DFT results

We ran DFT (r2SCAN) on BeLi2Br4 in I-42m (remark: without LO-TO splitting) and found that its ω_max(Γ) is 479 cm^-1.
When Cu2ZnAsS4 in I-42m is calculated with PET-OMAD-S (machine-learned potential) (remark: without LO-TO splitting), the ω_max(Γ) is 312 cm^-1.
When InMnGaF6 in P312 (+1.5% (0001) biaxial strain) is calculated with DFT (PBEsol) (remark: without LO-TO splitting), the ω_max(Γ) is 481 cm^-1.
When phosphorus trichloride (PCl3) in P63 (1 GPa) is calculated with rVV10 (remark: without LO-TO splitting), the ω_max(Γ) is 466 cm^-1.
We ran DFT (PBEsol) on ZnSnSb2 in I-42d (+1.2% biaxial strain in the (001) plane) (remark: without LO-TO splitting) and found that its ω_max(Γ) is 198 cm^-1.
We ran rev-vdW-DF2 on Cs2PtCl2Br2 in Pmm2 (remark: without LO-TO splitting) and found that its ω_max(Γ) is 297 cm^-1.
When SrBaCu2As2 in P-3m1 is calculated with DFT (r2SCAN) (remark: without LO-TO splitting), the ω_max(Γ) is 186 cm^-1.
When Ta5W in P-3m1 is calculated with hybrid DFT (HSE06) (remark: without LO-TO splitting), the ω_max(Γ) is 177 cm^-1.
When KAlS2 in I-42d is calculated with rev-vdW-DF2 (remark: without LO-TO splitting), the ω_max(Γ) is 441 cm^-1.
We ran DFT (PBEsol) on SrMn2NAs in Cmcm (fixed CaMn2NAs cell) (remark: without LO-TO splitting) and found that its ω_max(Γ) is 769 cm^-1.
We ran PET-OMat-S (machine-learned potential) on Pb4CdSTe4 in R3m (+1.2% shear strain between [11-20] and [1-100]) (remark: without LO-TO splitting) and found that its ω_max(Γ) is 182 cm^-1.
We ran MACE-MPA-0 (machine-learned potential) on Co2HfSi2 in I4/mmm (sheared by +1.2% between the [100] and [001] axes) (remark: without LO-TO splitting) and found that its ω_max(Γ) is 484 cm^-1.
We ran DFT (r2SCAN) on Mg2Zn3Se4Te in R3m (-1.2% uniaxial deformation along [1-100]) (remark: without LO-TO splitting) and found that its ω_max(Γ) is 340 cm^-1.
We ran MACE-MPA-0 (machine-learned potential) on SrCdSn in P63mc (remark: without LO-TO splitting) and found that its ω_max(Γ) is 136 cm^-1.
When Rb2InBiI6 in R3 (1 GPa) is calculated with DFT (r2SCAN) (remark: without LO-TO splitting), the ω_max(Γ) is 117 cm^-1.
When Mg4SeTe3 in I-42m (+0.8% biaxial strain in the (001) plane) is calculated with DFT (PBEsol) (remark: without LO-TO splitting), the ω_max(Γ) is 287 cm^-1.
When VNiIrPt in Pmmm is calculated with DFT (r2SCAN) (remark: without LO-TO splitting), the ω_max(Γ) is 244 cm^-1.
We ran PET-OMat-S (machine-learned potential) on Ga2AlSbAs2 in Cm (remark: without LO-TO splitting) and found that its ω_max(Γ) is 338 cm^-1.
When zinc indium selenide (ZnIn2Se4) in P-42m is calculated with PET-OMat-S (machine-learned potential) (remark: without LO-TO splitting), the ω_max(Γ) is 202 cm^-1.
When CsPdO6I in P312 is calculated with DFT (r2SCAN) (remark: without LO-TO splitting), the ω_max(Γ) is 669 cm^-1.
We ran hybrid DFT (HSE06) on Zn2STe in P3m1 (remark: without LO-TO splitting) and found that its ω_max(Γ) is 325 cm^-1.
When Mg2GeSiN4 in I-4 is calculated with PET-OMAD-S+D3(BJ) (machine-learned potential) (remark: without LO-TO splitting), the ω_max(Γ) is 816 cm^-1.
When AcSBr in P4/nmm (+2.4% uniaxial strain along [001], other dimensions held) is calculated with DFT (PBEsol) (remark: without LO-TO splitting), the ω_max(Γ) is 248 cm^-1.
We ran DFT (PBEsol) on CuNiSn4 in P4/mmm (remark: without LO-TO splitting) and found that its ω_max(Γ) is 173 cm^-1.
When Zr2MoAu in Fm-3m (+1% (001) biaxial strain) is calculated with hybrid DFT (HSE06) (remark: without LO-TO splitting), the ω_max(Γ) is 198 cm^-1.
When NiAlGe in F-43m (+2.4% uniaxial strain along [110]) is calculated with DFT (r2SCAN) (remark: without LO-TO splitting), the ω_max(Γ) is 295 cm^-1.
We ran DFT (r2SCAN) on RhAsSe in P213 (remark: without LO-TO splitting) and found that its ω_max(Γ) is 274 cm^-1.
When B7AlN8 in P3m1 is calculated with DFT (r2SCAN) (remark: without LO-TO splitting), the ω_max(Γ) is 1280 cm^-1.
When Sn (β-Sn, I41/amd) is measured, the highest zone-centre phonon is 126.6 cm⁻¹ (Γ5 mode, zero-pressure value of fit to pressure data, Raman spectroscopy). When white tin (tin) (-1% (110) biaxial strain) is calculated with DFT-LDA (remark: without LO-TO splitting), the ω_max(Γ) is 137 cm^-1.
When SnGeSi4 in P3m1 is calculated with GFN1-xTB (tight binding) (remark: without LO-TO splitting), the ω_max(Γ) is 467 cm^-1.
We ran hybrid DFT (HSE06) on ZrZnBi in I4/mmm (remark: without LO-TO splitting) and found that its ω_max(Γ) is 237 cm^-1.
We ran DFT (PBEsol) on BaSrCa2Cu in P4/mmm (remark: without LO-TO splitting) and found that its ω_max(Γ) is 186 cm^-1.